Simulation summary

3C-SiC (space group F-43m), interstitial Ti, charge +4, no free-carrier scattering, 1e20 defects/cm³ by PBEsol (partly with r2SCAN force constants) + T-matrix and Boltzmann transport (remark: the same calculation in r2SCAN missed its lab check on dopants that give free carriers; the defect's scattering is probably a little low; may not be converged in the phonon mesh; from a small supercell, whose images affect the defect strongly) => lattice thermal conductivity at 300 K with defect scattering from force-constant changes only (defect mass neglected) 254 W/mK